Computed values

Crystal & Symmetry & Case & Functional & Remark & Result \\
\hline
InGaZnO4 & P2/m & oxygen divacancy, ordered-cation model, O site with local environment Ga×1, In×3, mean 2.15 Å, and O site with local environment Ga×1, In×3, mean 2.15 Å, N↑ − N↓ equivalent to 1 μB at q = +3 and 0 μB at q = +2 & HISS & one charge is never the lowest (negative U); an unsure charge correction; such values missed their lab check & emission bandwidth at 0 K for electron capture by a center of charge +3 0.39 eV; spectral width of the emission at T = 0 K (h⁺ capture, initial q = +2) 0.43 eV \\
single Pb atom on freestanding pristine monolayer HfSe2 in the 1T phase & - & adsorbed state, relaxed & r²SCAN+rVV10 & this method missed its lab check & out-of-plane distance from the centre plane of the sheet 3.37 Å \\
SnS2 monolayer supported on a polar α-In2Se3-like Ga2S3 monolayer & - & 1×1 top layer, 1×1 polar bottom layer strained to fit, its intrinsic dipole pointing to SnS2 above its fourfold side & HSE06 on r²SCAN+rVV10 geometries & not checked against measurements & valence band maximum of SnS2 relative to that of the polar layer -1.387 eV; E_VBM(SnS2) − E_vac(below the polar layer) -8.993 eV; conduction band discontinuity, Ec(SnS2) − Ec(polar layer) -1.668 eV; conduction band minimum of SnS2 relative to the vacuum level below the polar layer -6.514 eV \\
4H-SiC & - & carbon–silicon divacancy, 4H, q = 0, S = 1, Si(h) and C(k) sites, approx. Cs point group & HSE & such values missed their lab check; the ground state is unsure; not corrected for spin contamination; values under 150 MHz may be the supercell's & electron spin dipole-dipole part of the fine-structure parameter D 1896 MHz; spin-spin ZFS parameter abs(ESS) 62 MHz \\
NMe3 adsorbed on hydroxylated monoclinic ZrO2(-111), with 4.5 bridging OH per nm² & - & 0.75 intact molecules per nm² & ωB97M-V//r²SCAN+rVV10 & not checked against measurements & Ead (negative values indicate attraction to the surface) -1.24 eV \\
amorphous In-Ga-Zn oxide (In:Ga:Zn = 1:1:2) & - & O atom (bonded to 1 In, 1 Ga and 2 Zn at 1.86 to 2.24 Å), defect-free, quenched sample 6 & LAK on r²SCAN geometries & such values missed their lab check; a learned potential made the glass; the sign means little, as η is near 1 & ¹⁷O quadrupole coupling C_Q (eQV_zz/h) -2.24 MHz \\
the gas-phase dissociative ionization e⁻ + PH2Cl → PHCl⁺ + H + 2 e⁻ & - & - & PBE0-D3(BJ)//ωB97X-D3(BJ) & not checked against measurements & thermochemical onset at 0 K 12.33 eV \\
Si(100)-(2×1), with one H on each dimer atom & - & reaction SiH3Me → SiH2Me* + H* (opening one of the surface's Si-Si bonds; SiH3Me = methylsilane), 1.18 nm² cell & rev-vdW-DF2//r²SCAN+rVV10 & r2SCAN+rVV10 missed its lab check on barriers & ETS − EIS, with the adsorbed state as initial state (IS) 2.15 eV; transition-state energy relative to the separated reactants 1.90 eV \\
reaction CH3OH* + F* → CH3O* + HF* on Ir(111) precovered with 11.6 F per nm² & - & lateral cell area: 1.03 nm² & harmonic transition-state theory on RPBE//rev-vdW-DF2 & only an estimate, as no saddle converged; may be too fast, as any rise to the separated fragments isn't counted & log10 of the site-normalized forward rate constant in s⁻¹ at unit coverages, 200 °C 7.9; log10 of the site-normalized forward rate constant in s⁻¹ at unit coverages, 300 °C 8.8; log10 of the site-normalized forward rate constant in s⁻¹ at unit coverages, 400 °C 9.5 \\
the aqueous conversion of [TiOCl4(H2O)]²⁻ (octahedral, singlet) to [TiOCl4]²⁻ (square pyramidal, singlet) & - & balanced by liquid water & ωB97M-V/SMD//B3LYP-D4 with 12 explicit outer waters and a learned potential's vibrations & not checked against measurements; unsure by about 10 kJ/mol & ΔG°(25 °C) 4.0 kJ/mol \\
activated complex in the gas-phase protolytic reaction between NbBr5 and HI that yields NbBr4I and HBr & - & singlet pathway & ωB97X-D3(BJ) & - & magnitude of the imaginary vibrational frequency 546 1/cm; Hirshfeld partial charge summed over the first reactant's atoms -0.01 e \\
gaseous Cr(CO)3 & - & - & PBE0-D3(BJ) & a ground state's spin is unsure & μ 0.92 D; highest occupied molecular orbital (HOMO) energy -5.12 eV; computed E_gap (HOMO-LUMO) 2.23 eV; zero-point vibrational energy 58.4 kJ/mol; S° at T = 298 K 387 J/(mol K); harmonic wavenumber of the most intense infrared absorption 2066 1/cm \\